Crystal, System, Functional, Remark, Quadrupole coupling C_Q of ¹⁷O [MHz], Field-gradient asymmetry η
low-density amorphous structure of InGaZnO4 at 5.53 grams per cubic centimetre, "O atom (bonded to 1 In, 1 Ga and 1 Zn; 2.78 Å from the defect) at an O vacancy holding two H (charge 0; as two H on metals; the missing O was bonded to 1 In and 2 Ga; nearest metals Ga at 1.6 Å, In at 2.2 Å, Ga at 2.5 Å, Zn at 2.9 Å and Ga at 3.6 Å)", DFT (r2SCAN), such values missed their lab check; a learned potential made the glass, 5.32, 0.43